Calculated properties

Nd2SnS5 (Pbam), at 600 K by r2SCAN -> intragranular κ_lat along the a axis (grain size 100 nm) 0.90 W m⁻¹ K⁻¹, lattice thermal conductivity along the b axis within a single 100 nm grain 1.2 W m⁻¹ K⁻¹, lattice contribution to the thermal conductivity along c within one grain of size 100 nm 1.8 W m⁻¹ K⁻¹
Ba6PdS5 (C2/m) by r²SCAN+rVV10 (remark: without LO-TO splitting) -> highest-frequency Γ mode without LO–TO splitting 215 cm-1